{"compound": "AlFe3Sc2", "space_group": "P6_3/mmc, no. 194", "method": "r2SCAN", "Wulff shape elongation": 1, "Wulff shape flatness": 1.04, "Wulff area ratio A_{hkl}/A_total for the dominant form [%]": 30, "mean surface energy of the equilibrium morphology [J/m2]": 1.87, "formation energy E_f of 5 nm NPs [eV per atom]": -0.038, "sphericity of the Wulff shape": 0.98}